Computed values

DFT (PBEsol) predicts that orthorhombic LiSb3O4Cl2 (space group Amm2) has an incompressibility of 56 GPa.